Calculated properties

crystal & symmetry & system & functional & result \\
\hline
TaZr3CN3 & P4mm & - & DFT-r2SCAN & average DOS within approximately ±0.2 eV of the Fermi level 0.320 states/eV per atom \\
Co3Cu & P4/mmm & - & DFT (LDA) & average DOS within approximately ±0.2 eV of the Fermi level 1.134 states/eV per atom; ⟨vF⟩ 2.753 10⁵ m/s; spin polarization P close to the Fermi level -67.41 %; highest spin magnetic moment among all atomic sites 1.555 μ_B \\
BaCu2Al & R-3m & - & DFT-PBEsol & average DOS within approximately ±0.2 eV of the Fermi level 0.547 states/eV per atom; ⟨vF⟩ 5.401 10⁵ m/s; directionally averaged bare plasma frequency 5.066 eV; in-plane Drude plasma frequency 5.884 eV; ωp ∥ c 2.782 eV; orientationally averaged ρλ figure of merit 13.92 10⁻¹⁶ Ω m² \\
rock-salt ZrN & Fm-3m & -2.4% uniaxial strain along [001] & DFT (LDA) & average DOS within approximately ±0.2 eV of the Fermi level 0.307 states/eV per atom; ⟨vF⟩ 10.70 10⁵ m/s; total energy per atom referenced to zero strain 13.85 meV per atom; uniaxial normal stress (compression negative) -16.44 GPa \\